DFT results

SO$_{6}$I$_{2}$ (C2/c, monoclinic), +0.75% shear, axes [010] and [100] by PBE+D3(BJ) => computed electronic band gap 1.86 eV
Sr$_{2}$ZrHfO$_{6}$ (Amm2, orthorhombic) by DFT (r2SCAN) => computed electronic band gap 4.18 eV